Calculations on a neutral Ga vacancy defect (VGa) (8-fold site) in SrAu$_6$Ga$_4$ (P-6m2, hexagonal) (33-site supercell) with r²SCAN yield an electronic density of states near the Fermi level (within about 0.4 eV) of 0.334 states/eV per atom.

With LDA, we obtain for Zr2GaN (P63/mmc) an electronic density of states near the Fermi level (within about 0.4 eV) of 0.359 states/eV per atom.

Calculations on a neutral Si vacancy defect (Va$_\text{Si}$) in V$_5$Ga$_2$Si (Fmmm, orthorhombic) (32-site supercell) with r2SCAN+SOC yield an electronic density of states near the Fermi level (within about 0.4 eV) of 0.645 states/eV per atom.

With PBEsol, we obtain for GdCo$_2$Ge$_2$ (I4/mmm, tetragonal) an electronic density of states near the Fermi level (within about 0.4 eV) of 0.720 states/eV per atom and a highest spin magnetic moment among all atomic sites of 7.032 μB.

Calculations on In$_5$Sn$_3$ (P4/mmm, tetragonal) with r2SCAN+SOC yield an electronic density of states near the Fermi level (within about 0.4 eV) of 0.446 states/eV per atom.

Calculations on a neutral Al antisite on the Y site (AlY) in YNi$_4$Al (Cmmm, orthorhombic) (36-site supercell) with HSE06 yield an electronic density of states near the Fermi level (within about 0.4 eV) of 0.390 states/eV per atom.

With HSE06, we obtain for a neutral Si vacancy defect (VSi) (site 8 of 8) in Si$_2$CGe (Cm, monoclinic) (48-site supercell) an electronic density of states near the Fermi level (within about 0.4 eV) of 0.111 states/eV per atom.

With r²SCAN, we obtain for a neutral Ru interstitial in Nb8RuAl3C4 (Imm2) (32-atom cell) an electronic density of states near the Fermi level (within about 0.4 eV) of 0.449 states/eV per atom.